DFT results

[PBE] Ti5Ge2C3 in R-3m: formation energy = -0.84 eV/atom
[r2SCAN] Cu2SnS4 in I-4: formation energy = -0.27 eV/atom
[r²SCAN+U] Ce2ThBr10 in I4/mmm: volume = 34.3 Å³/atom
[r2SCAN] Rh2CaAs2 in I4/mmm: largest atomic moment = 0.31 μB, magnetisation = 0.00 T, size of the spin polarisation at Fermi level = 0.0 %, lead of parallel spins over the best other order = -3 meV per magnetic atom